Q: What does DFT-LDA give for rhombohedral IrCu5 [R32, #155]?
A: The density of states within about 0.2 eV of the Fermi energy is 0.468 states/eV per atom.